Simulation summary

Ta3SbO9 (P21/m) / HSE06 / volume per atom 14 Å³ per atom
Mg2FeTi3N6 (magnesium iron titanium nitride) (P2/m) / r²SCAN / volume per atom 10 Å³ per atom
LaMnSi (lanthanum manganese silicide) (P4/nmm) / HSE06 / volume per atom 23 Å³ per atom
Ni11RuP4 (nickel ruthenium phosphide) (P1), nonmagnetic calculation / r²SCAN / volume per atom 11 Å³ per atom
PbCdI4 (lead cadmium iodide) (P21/c) / r2SCAN+rVV10 / volume per atom 42 Å³ per atom
SiB31P32 (R3m) / r2SCAN+rVV10 / volume per atom 12 Å³ per atom
ThCo2C2 (thorium cobalt carbide) (I4/mmm) / r²SCAN / volume per atom 12 Å³ per atom
AlGeS3 (R-3) / r2SCAN+rVV10 / volume per atom 20 Å³ per atom
CsRbIn2Te4 (cesium rubidium indium telluride) (I-4) / HSE06+D3 / volume per atom 39 Å³ per atom
MoHg24Mg7NSe31 (R3m) / r2SCAN+rVV10 / volume per atom 28 Å³ per atom
In8Cu16PbB7Se31Cl (P1) / r2SCANh / volume per atom 21 Å³ per atom
BaTa6O16 (barium tantalum oxide) (Amm2) / HSE06 / volume per atom 13 Å³ per atom